Calculated properties

Formula; Space group; Case; Method; Remark; Result
dried amorphous SiO2, with strained, exposed Si and 1.4 free OH per nm²; -; "C atom (in C6H16NSi; bonded to H, N and 2 C; one of 2 alike) of reacted SiH3(NiPr2) (split into C6H16NSi (on O) and H (on Si)), coverage 0.69 per nm²"; PBEsol ΔSCF on r2SCAN+rVV10 geometries; "not checked against measurements; one small patch, and a learned potential made the glass; the surface is metastable, as it has a lower form; other products may be lower"; core-level C 1s binding-energy shift (relative to C bonded to H, N and 2 C in gaseous SiH3(NiPr2)) -0.19 eV
entrance-channel complex of the gas-phase RhCl3 + BBr3 → RhBrCl2 + BBr2Cl exchange reaction; -; singlet state; r2SCAN-D4//ωB97X-D3(BJ); "not checked against measurements; a ground state's spin is unsure"; ΔH_298 with respect to the isolated reactants -65.8 kJ mol⁻¹
the aqueous cleavage of the Y-O bond of YF2(H2O)-OY(OH)2(H2O) (a cluster model of Y2O3) by H3PO4; -; 3 further explicit waters, etchant at 1 mol/L, a path on which the metal first binds the new group; ωB97M-V/SMD//B3LYP-D4; "this method missed its lab check; rough, as its top isn't a saddle; the metal has fewer neighbors than in many solids, so may react far more easily than its film; the metal may hold too few waters; ωB97M-V's barriers on metals are below measured ones; forms with a further bridge, which can be much lower, were left out"; "gas-phase electronic energy term in the Gibbs free energy barrier ΔG‡ at 25 °C -27.9 kJ mol⁻¹; solvation contribution to the Gibbs free energy of activation (implicit solvent, 25 °C) 49.1 kJ mol⁻¹; vibrational zero-point term in the activation Gibbs energy at T = 25 °C 11.9 kJ mol⁻¹; thermal enthalpy part of the Gibbs energy barrier at 25 °C -8.8 kJ mol⁻¹; entropy term (-TΔS) of the free energy barrier at 25 °C 17.7 kJ mol⁻¹"
non-crystalline In–Ga–Zn oxide with [In]:[Ga]:[Zn] = 2:3:1; -; "16 O atoms (those within 4 Å of the defect) at an O vacancy holding two H (charge 0; as two H on metals; the missing O was bonded to 1 In and 2 Ga; nearest metals In at 1.9 Å, Ga at 2.0 Å, Ga at 2.5 Å, Ga at 3.2 Å and Ga at 3.6 Å)"; r2SCAN; "not checked against measurements; a learned potential made the glass; includes a lasting rearrangement of the glass"; initial-state contribution to the mean oxygen 1s binding-energy shift from the same atoms in the absence of the defect 0.02 eV
amorphous In-Ga oxide (In:Ga = 1:5); -; "Ga atom (bonded to 4 O; 3.29 Å from the defect) at interstitial H (charge -1; as H on metal; nearest metals Ga at 1.6 Å, Ga at 2.3 Å, Ga at 2.4 Å, Ga at 2.8 Å and Ga at 3.0 Å)"; HSE06 on r2SCAN geometries; "such values missed their lab check; a learned potential made the glass; usually not the lowest form at this charge"; C_Q (e²qQ/h) of ⁷¹Ga 25.7 MHz
bond cleavage in CoCl2* yielding CoCl* and Cl* on the Al/Co-terminated (110) facet of CoAl decorated with Co adatoms at 17.6 nm⁻²; -; cell cross-section 0.91 nm^2; RPBE//rev-vdW-DF2; "this method puts whole depositions too far uphill; may include the slab's own magnetism; it may split as it lands; an adsorbed state may be short-lived"; reaction energy E_rxn, non-interacting separate adsorbates -0.12 eV
4H-SiC; P63mc; As on Si's site next to Cl on C's site, 4H polytype, charge -1, spin 1/2, on the hexagonal site of C and the hexagonal site of Si, about C1 symmetry, nucleus: Si with 3 C at 1.83 to 1.84 Å and 1 Cl at 2.40 Å, with the most spin; r2SCAN on HSE06 geometries; -; site spin magnetisation (Voronoi-cell integration) 0.284 electrons
ditungsten nitride; I41/amd; Co replacing N (CoN); PBEsol on r2SCAN geometries; "not checked against measurements; the host's order may not be its lowest"; heat of solution of cobalt (references: bulk Co, N2) 4.08 eV